First-principles data

Q: What does DFT-r2SCAN give for CaBe2As2 in P-3m1?
A: The volume is 17.6 Å³/atom.

Task: estimate the DFT-r2SCAN result for the (101) tetragonal ZrTa4Nb5 surface in P4/mmm (top layer TaNb, then TaNb and ZrNb).
Answer: tensile surface stress averaged over directions 2.1 N/m

Task: estimate the r2SCAN+U result for Y2V2O7 in Fd-3m.
Answer: nearest neighbours (V–O) 1.94 Å and nearest neighbours (Y–O) 2.17 Å

Task: estimate the r2SCAN+rVV10 result for orthorhombic ZrSnSe3S in Pmn21.
Answer: nearest neighbours (Zr–S) 2.54 Å, nearest neighbours (Sn–S) 2.62 Å, nearest neighbours (Sn–Se) 2.67 Å and nearest neighbours (Zr–Se) 2.67 Å